Simulation summary

| formula | space group | system | theory | remark | result |
|---|---|---|---|---|---|
| o-HfO2 | No. 29 | Ta dopant on a Hf site complexed with an Y dopant on a Hf site, most favourable atomic arrangement for each defect charge | DD-r2SCAN | the supercell may bias an open shell's anisotropy; not checked against measurements | lowest principal value of the defect elastic dipole, q = +1, Fermi energy at the valence-band maximum (expansion positive) 2.2 eV; middle eigenvalue of the elastic dipole tensor, charge state +1, EF at the valence band maximum (positive for lattice expansion) 4.7 eV; P_max(q = +1, EF = E_VBM), largest eigenvalue of the elastic dipole tensor (positive = expansion) 11.6 eV |
| aqueous cleavage of the Si-O bond of SiF-O at a corner of the cube Si8O12, whose other corners bear H (a cluster model of SiO2) by HF2⁻ | - | 3 additional explicit water molecules, 1 M etchant, associative mechanism | r2SCAN-D4/SMD//B3LYP-D4 | this method missed its lab check | Gibbs free energy of the reactant complex relative to the separated reactants at 25 °C 26.4 kJ/mol; ΔG‡(TS1) vs. separated reactants (Si–F formation, 25 °C) 42.3 kJ/mol; Gibbs free energy of the first intermediate (adduct) relative to the separated reactants at 25 °C 24.3 kJ/mol; Gibbs free energy of TS2 (Si–F bond formation with H transfer) relative to the separated reactants at 25 °C 39.0 kJ/mol; ΔG of the second intermediate vs. separated reactants (adduct, 25 °C) 25.1 kJ/mol; Gibbs energy ΔG at 25 °C of the third intermediate (an adduct) referenced to infinitely separated reactants 17.2 kJ/mol |
| cubic Y2O3 | - | Zr dopant on an Y site complexed with an Y monovacancy, charge -2, on the Y site with 6 O at 2.28 Å and the Y site with 6 O at 2.25 to 2.33 Å, atom: O with 3 Y at 2.13 to 2.24 Å, 2.6 Å from the defect | r2SCAN ΔSCF | such values missed their lab check | O 1s binding energy shift with respect to the pristine bulk -1.26 eV; O 1s initial-state CLS vs. defect-free bulk -1.25 eV; final-state contribution to the O 1s core-level shift relative to the perfect crystal -0.01 eV |
| an O vacancy near the interface of HfO2 on GaAs(110) | - | 4.2 Å into the amorphous HfO2 from interface 1, the upper (110) face of GaAs against HfO2, at a site bonded to 4 Hf | DFT-HSE06 | one site in one model; includes a wider rearrangement of the stack; not converged with the cell's size; this method missed its lab check | U_eff (q = 0) 1.30 eV |